Formula  Space group  System  Method  Remark  Result
Si(100)-(2×1) with coadsorbed NH<sub>2</sub> and H (one pair per dimer, all NH<sub>2</sub> along one edge of the dimer row)  -  band of the wag of NH2 bonded to Si (mixed with the Si-N stretch of NH2 bonded to Si; 4 modes per cell) at the reacting site before the step N-H* + MoO2Cl2 → N-MoO2Cl* + HCl, 1.2 nm² cell  rev-vdW-DF2  -  harmonic wavenumber (intensity-weighted mean) 523 cm-1
the 180° domain wall on (100) in polar orthorhombic (Pca21) ZrO2  -  with the tetragonal pattern reversed and the polar layers in register, strained across the polar axis by -3% along a and 0% along b  GGA-PBEsol  not checked against measurements  wall energy 168.7 mJ/m²; barrier for the whole wall to move one step (with oxygen crossing the cation plane) 38.3 mJ/m²; change in polarization across the wall (with oxygen crossing the cation plane) 132.2 μC/cm²
reaction SiCH3* → CH3* + Si* on Si-terminated MnP-type RhSi(011) (axes b < a < c)  -  -  harmonic transition-state theory on rev-vdW-DF2  this method missed its lab check on barriers  log10 of the forward rate constant in s⁻¹ (200 °C) 1.8; log10 of the forward rate constant in s⁻¹ (300 °C) 3.6; log10 of the forward rate constant in s⁻¹ (400 °C) 4.9; log10 of the backward rate constant in s⁻¹ (300 °C, per site at unit coverages) 1.8
gas-phase unimolecular decomposition of the ReS3 cation to ReS2 + S⁺  -  -  ωB97M-V//ωB97X-D3(BJ)  not checked against measurements  dissociation energy at 0 K 5.91 eV
Cl atom loss from gaseous BCl<sub>2</sub>(NSi<sub>2</sub>H<sub>6</sub>) to form BCl(NSi<sub>2</sub>H<sub>6</sub>)  -  -  r2SCAN-D4//ωB97X-D3(BJ)  not checked against measurements  bond dissociation energy at 0 K 4.97 eV
W(110) at a terrace loading of 3.5 O/nm²  -  etch step *WO + *O → WO2(g) (the W is an adatom, and takes O from the terrace), 1.13 nm² cell  transition-state theory on r2SCAN+rVV10  not checked against measurements; the products lie above the transition state  log10 of the rate constant of crossing the barrier in s⁻¹ (25 °C) 4.5; log10 of the rate constant of crossing the barrier in s⁻¹ (250 °C) 8.2; log10 of the rate constant of crossing the barrier in s⁻¹ (600 °C) 10.1
Cl atom loss from gaseous HfCl(OH)<sub>2</sub> to form Hf(OH)<sub>2</sub>  -  -  r2SCAN-D4//ωB97X-D3(BJ)  not checked against measurements  bond dissociation energy at 0 K 5.65 eV
gas-phase reaction SiMeCl3 + NH3 → SiMeCl2(NH2) + HCl  -  -  CCSD(T)//PBE0-D3(BJ)  not checked against measurements; the barrier from the reactants' complex may be much higher  activation enthalpy at 298 K (one step, from separated reactants) 62.2 kJ/mol
SrTiO<sub>3</sub> (perovskite, 8 f.u.) with 1 Mg-for-Ti and 2 Ta-for-Ti substitutions  -  lowest arrangement found, stress-free, space group P1  GGA-PBEsol  not checked against measurements; its symmetry isn't settled  lowest zone-center optical phonon (40-atom cell, no LO-TO splitting) 26 cm-1; highest zone-center optical phonon (40-atom cell, no LO-TO splitting) 844 cm-1
gas-phase dissociative ionization e⁻ + BEt2Cl → BEt2⁺ + Cl + 2 e⁻  -  -  B2GP-PLYP-D3(BJ)//ωB97X-D3(BJ)  not checked against measurements  thermochemical threshold energy at 0 K 11.13 eV
IGZO  R3m, #160  Au replacing In (AuIn), ordered model, charge +2, no free-carrier scattering, 1e20 defects/cm³, averaged over directions  HSE06 (partly with r2SCAN force constants) + T-matrix and Boltzmann transport  the same calculation in r2SCAN missed its lab check on dopants that give free carriers; the defect's scattering is probably a little low; the change in the bonds probably reaches beyond the atoms calculated; the real, disordered material conducts heat much less well  lattice thermal conductivity at 200 K 34.1 W/(m K); lattice thermal conductivity at 400 K 15.5 W/(m K); lattice thermal conductivity at 600 K 10.1 W/(m K)
La-substituted polar orthorhombic HfO<sub>2</sub> with La on 6.25% of cation sites and 1.56% of the O sites vacant to compensate it  -  (111) film at +1% biaxial strain, one quasi-random Hf30La2O63 cell, single domain, axis 1 the long one and 3 along the polarization as counted from fluorite  GGA-PBEsol  not checked against measurements  piezoelectric constant e33 -1.34 C/m²; piezoelectric constant e31 -1.97 C/m²; piezoelectric constant e32 -1.56 C/m²; piezoelectric constant e15 -0.35 C/m²; piezoelectric constant e24 0.61 C/m²
CH<sub>3</sub>C(CH<sub>2</sub>)NCCHN* on the Ni-terminated δ-Ni<sub>2</sub>Si(100) surface (axes b < a < c)  -  -  rev-vdW-DF2  -  shortest bond from adsorbate C to surface Ni 1.95 Å; shortest bond from adsorbate N to surface Si 1.80 Å; shortest bond from adsorbate N to surface Ni 1.91 Å; longest C-C bond length within the adsorbate 1.51 Å; longest C-N bond length within the adsorbate 1.38 Å
H-terminated Si(110) except at the reaction site  -  reaction GeCl2(g) → GeCl2* (addition to dangling bonds; the Ge atom bridges the two sites) at two bonded surface atoms (bare Ge and bare Ge), 1.25 nm² cell  RPBE//r2SCAN+rVV10  not checked against measurements; one of the step's bonds has already formed  adsorption energy before reaction (negative if bound) -0.18 eV
reaction Ru(acac)3(g) + [Al(N(CH3)2)3]2(g) → Ru(s) + 2 Al(N(CH3)2)2(acac)(g) + Hacac(g) + 2 CH3NCH2(g) + 1/2 H2(g)  -  Hacac: acetylacetone (enol), acac: acetylacetonate  optB88-vdW//rev-vdW-DF2  this method missed its lab check, putting depositions too far uphill  electronic reaction energy 0.33 eV; reaction free energy with each gas at 1 bar (200 °C) -3.02 eV; reaction free energy with each gas at 1 bar (300 °C) -3.63 eV; reaction free energy with each gas at 1 bar (400 °C) -4.25 eV
gas-phase ion-pair process e⁻ + WF<sub>2</sub>(OH) → WF<sub>2</sub>⁺ + OH⁻ + e⁻  -  -  B2GP-PLYP-D3(BJ)//ωB97X-D3(BJ)  not checked against measurements; a ground state's spin is unsure  thermochemical threshold energy at 0 K 11.15 eV